GaAl2As3 [Pmn21], (010) surface, 12.1 Å film by optB88-vdW -> electron affinity χ 4.23 eV
CrI3, sheet by DFT (PBEsol) -> electron affinity χ 4.36 eV
Ga3Al2P4Sb [Cm], (010) surface, 5.9 Å film by HSE06 hybrid DFT -> electron affinity χ 4.81 eV
perovskite gadolinium chromite, (100) surface, 11.0 Å film by DFT (PBEsol) (remark: not the ground state) -> electron affinity χ 3.45 eV
Hg1 Te3 Zn2 [Imm2], (010) surface, 19.7 Å film by SCAN -> electron affinity χ 4.17 eV
AmCl3 (americium(III) chloride) [P63/m], (0001) surface, 6.2 Å film by r2SCAN meta-GGA -> electron affinity χ 6.21 eV
simple hexagonal graphite (carbon), freestanding sheet, 2 layers by rMGGAC (remark: doubtful: the k-points may have missed a band edge, or a crossing of bands) -> electron affinity χ 4.03 eV [measured: C (graphene, P6/mmm): electron affinity 4.57 eV (monolayer graphene, nominal value)]
Bi2 In2 Sb2 Te9 [Cm], freestanding sheet, 1 layer by PBEsol+D3 -> electron affinity χ 4.60 eV
Br6 Sn1 Zr1 [R-3], (11-20) surface, 6.8 Å film by HISS -> electron affinity χ 3.77 eV
Al1 Ga1 S2 Se1 [Cm], (010) surface, 7.5 Å film by r2SCAN+rVV10 -> electron affinity χ 3.85 eV
monoclinic wolframite scandium niobate, (010) surface, 5.7 Å film by DFT (PBEsol) -> electron affinity χ 3.59 eV
As1 Np1 S1 [P4/nmm], (100) surface, 5.7 Å film by MS1 -> electron affinity χ 3.74 eV